Simulation summary

Within EAM (force field), Cu3AuAg6 [C2] is found to have a bulk modulus K of 121 GPa.
BaNbRhO6 [P312] was studied in SevenNet-0 (machine-learned potential), where its bulk modulus K equals 75 GPa.
IrCoGa2 [P4/mmm] was studied in GGA-PBEsol, where its bulk modulus K equals 216 GPa.
Within SG4, ZrRuIrAl [F-43m] is found to have a bulk modulus K of 225 GPa.